Calculations on SrMgSnS4 [I-4] with r2SCAN meta-GGA yield a calculated E_g (direct) of 3.09 eV.
With HSE06 hybrid DFT, we obtain for vacancy-ordered double perovskite caesium hafnium iodide a calculated E_g (direct) of 3.05 eV.
With HSE06 hybrid DFT, we obtain for Na₂ZnH₄ [Fddd] a calculated E_g (direct) of 5.01 eV.
Calculations on KGeON [Pca2₁] with HSEsol yield a calculated E_g (direct) of 4.59 eV, a D_calc of 3.97 g/cm³ and an energy relative to competing phases of -65 meV per atom.
With HSE06 hybrid DFT, we obtain for BiBO₃ (bismuth orthoborate) [R3̄c] a calculated E_g (direct) of 4.35 eV.
With HSEsol, we obtain for Na₂ZnSiS₄ [Pc] a calculated E_g (direct) of 4.50 eV, a D_calc of 2.52 g/cm³ and an energy relative to competing phases of 26 meV per atom.
With r2SCAN meta-GGA, we obtain for Y₃Mn₅O₁₂ [Pm] a calculated E_g (direct) of 0.55 eV.
Calculations on CsMgBr₃ (cesium magnesium tribromide) [Pm3̄m] with r²SCAN+rVV10 yield a calculated E_g (direct) of 3.84 eV.